{"formula": "gaseous SbH2I⁺", "case": "doublet, cation of: dihydridoiodoantimony", "xc": "ωB97X-D3(BJ)", "Sb-H distance (center to ligand) [Å]": 1.680, "Sb-I distance [Å]": 2.568, "H-Sb-H angle [degrees]": 106, "smallest H-Sb-I angle [degrees]": 107, "largest H-Sb-I angle [degrees]": 108}
{"formula": "gaseous SbH2(SiH3)", "case": "name: dihydrido(silyl)antimony", "xc": "ωB97X-D3(BJ)", "Sb-H distance (center to ligand) [Å]": 1.700, "Sb-Si distance [Å]": 2.539, "H-Sb-H angle [degrees]": 92, "H-Sb-Si angle [degrees]": 92}
{"formula": "gaseous SbH2Ph", "xc": "PBE0-D3(BJ)", "Sb-H distance (centre to ligand) [Å]": 1.712, "Sb-C distance (centre to ligand) [Å]": 2.146, "intrinsic atomic orbital charge on the central Sb [e]": 0.42, "Bader charge on the central Sb [e]": 1.03}
{"formula": "gaseous SbH2Cl⁻", "case": "doublet, anion of: chlorodihydridoantimony", "xc": "ωB97X-D3(BJ)", "Sb-H distance (center to ligand) [Å]": 1.705, "Sb-Cl distance [Å]": 2.927, "Cl-Sb-H angle [degrees]": 86, "H-Sb-H angle [degrees]": 92}
{"formula": "gaseous SbH2(NHMe)⁺", "case": "doublet, cation of: dihydrido(methylamido)antimony", "xc": "ωB97X-D3(BJ)", "Sb-H distance (center to ligand) [Å]": 1.693, "Sb-N distance [Å]": 2.087, "H-Sb-H angle [degrees]": 96, "smallest H-Sb-N angle [degrees]": 90, "largest H-Sb-N angle [degrees]": 91}
{"formula": "gaseous SbH2(OiPr)", "case": "name: dihydrido(isopropoxo)antimony", "xc": "ωB97X-D3(BJ)", "Sb-H distance (center to ligand) [Å]": 1.716, "Sb-O distance [Å]": 1.951, "H-Sb-H angle [degrees]": 90, "smallest H-Sb-O angle [degrees]": 96, "largest H-Sb-O angle [degrees]": 97}
{"formula": "gaseous SbH(NHMe)2⁻", "case": "doublet, anion of: hydridobis(methylamido)antimony", "xc": "ωB97X-D3(BJ)", "remark": "the ion is at best metastable", "Sb-H distance (center to ligand) [Å]": 1.722, "Sb-N distance (center to ligand) [Å]": 2.207, "H-Sb-N angle [degrees]": 82, "N-Sb-N angle [degrees]": 148}
{"formula": "gaseous SbHBr⁻", "case": "singlet, anion of: bromohydridoantimony", "xc": "ωB97X-D3(BJ)", "Sb-H distance [Å]": 1.718, "Sb-Br distance [Å]": 2.611, "Br-Sb-H angle [degrees]": 92}